Computed values

- zincblende BN, interstitial hydrogen atom complexed with a carbon-on-nitrogen substitution, charge -1, spin 1/2, about Cs symmetry, nucleus: B with 1 C at 1.56 Å and 3 N at 1.58 to 1.59 Å, 2.16 Å from the atom with the most spin: r2SCAN on HSE06 geometries (remark: this charge is never the stable one) e²qQ/h for ¹¹B -1.55 MHz, Voronoi spin population of the atom 0.036 electrons